Calculated properties

In1 K1 O2 in P63/mmc, #194, (11-20) in-plane biaxial strain of +2% by GGA-PBEsol → E_strain 6.305 meV per atom, mean in-plane normal stress in the tension-positive convention 3.418 GPa
As2 In7 P2 Sb3 in R3m, #160, +1.2% [0001] uniaxial strain by PET-OMat-S (machine-learned potential) → E_strain 1.024 meV per atom, tension-positive uniaxial stress 0.866 GPa
Al1 Co1 Mn2 in F-43m, #216, (110) in-plane biaxial strain of +3% by HSE06 → E_strain 13.36 meV per atom, mean in-plane normal stress in the tension-positive convention 5.748 GPa
CdSiP2 in I-42d, +1.5% uniaxial strain along [100] by N12 → E_strain 1.149 meV per atom, tension-positive uniaxial stress 1.300 GPa
Ba2 La1 O6 Ru1 in R-3, #148, -2% [11-20] uniaxial strain by PET-OMat-S (machine-learned potential) (remark: not the ground state) → E_strain 0.708 meV per atom, tension-positive uniaxial stress -1.316 GPa
Ga2Al3N5 in R3m, -3.6% biaxial strain in the (0001) plane by GGA-PBEsol → E_strain 44.86 meV per atom, mean in-plane normal stress in the tension-positive convention -19.33 GPa
Hf2 S1 Se5 Sn1 in P3m1, #156, +2.4% [11-20] uniaxial strain by PET-OMAD-S+D3(BJ) (machine-learned potential) → E_strain 4.090 meV per atom, tension-positive uniaxial stress 2.381 GPa
NiAs-type aluminium arsenide, +2% [0001] uniaxial strain by LDA (remark: doubtful) → E_strain 2.527 meV per atom
cubic boron monoarsenide in F-43m, #216, [110]–[001] shear strain: +5.4% by PET-OMat-S+D3(BJ) (machine-learned potential) → E_strain 17.49 meV per atom, shear stress τ 7.649 GPa
antiperovskite Ca3SnO in Pm-3m, -1.5% uniaxial strain along [111] by r²SCAN → E_strain 2.055 meV per atom, tension-positive uniaxial stress -1.979 GPa
Cd1 S2 Zn1 in R3m, #160, [0001]–[11-20] shear strain: +1.5% by r²SCAN → E_strain 0.294 meV per atom, shear stress τ 0.281 GPa
Cu2ZnSnSeTe3 in Cm, +3% biaxial strain in the (001) plane, other dimensions held by PET-OMat-S (machine-learned potential) → E_strain 15.35 meV per atom, mean in-plane normal stress in the tension-positive convention 2.728 GPa
Ga2 Ru1 in Fddd, #70, +2.25% (001) biaxial strain, out-of-plane dimension fixed by WC → E_strain 15.26 meV per atom, mean in-plane normal stress in the tension-positive convention 7.275 GPa
Pt2 W1 in Immm, #71, (001) in-plane biaxial strain of +1% by PET-OMAD-S (machine-learned potential) → E_strain 5.330 meV per atom, mean in-plane normal stress in the tension-positive convention 5.589 GPa
In3Ga2As5 in R3m, -1.5% biaxial strain in the (0001) plane by GGA-PBEsol → E_strain 4.617 meV per atom, mean in-plane normal stress in the tension-positive convention -1.939 GPa
Si2 Sn1 in I41/amd, #141, (110) in-plane biaxial strain of -0.8% by PET-MAD-S 1.6 (machine-learned potential) → E_strain 1.019 meV per atom, mean in-plane normal stress in the tension-positive convention -0.848 GPa
TaAsO5 in P4/nmm, -1.2% uniaxial strain along [110] by optPBE-vdW → E_strain 0.924 meV per atom, tension-positive uniaxial stress -1.707 GPa
Cu2InGaS4 in I-4, +1.5% uniaxial strain along [110], other dimensions held by PET-OMAD-S (machine-learned potential) → E_strain 1.606 meV per atom, tension-positive uniaxial stress 1.769 GPa
α-silver aluminium oxide, (0001) in-plane biaxial strain of -1.6% by PET-MAD-S 1.6+D3(BJ) (machine-learned potential) → E_strain 7.193 meV per atom, mean in-plane normal stress in the tension-positive convention -6.926 GPa
aluminum orthoniobate (AlNbO4) in Cmmm, #65, (100) in-plane biaxial strain of +1% by r²SCAN → E_strain 3.624 meV per atom, mean in-plane normal stress in the tension-positive convention 5.963 GPa
epsilon-Au3In, -3% [001] uniaxial strain by GGA-PBEsol (remark: doubtful) → E_strain 3.941 meV per atom
Al1 As1 Ga2 P2 in I-4m2, #119, (001) in-plane biaxial strain of -2.25% by r²SCAN → E_strain 10.07 meV per atom, mean in-plane normal stress in the tension-positive convention -3.395 GPa
Cd1 Hg1 Se1 Te1 in Pm, #6, +1.6% strain along [001], no Poisson relaxation by MACE-MPA-0 (machine-learned potential) → E_strain 1.535 meV per atom, tension-positive uniaxial stress 0.902 GPa
S3 Sn2 Te1 in P-3m1, #164, (0001) in-plane biaxial strain of +0.5% by SevenNet-0+D3(BJ) (machine-learned potential) → E_strain 0.366 meV per atom, mean in-plane normal stress in the tension-positive convention 0.489 GPa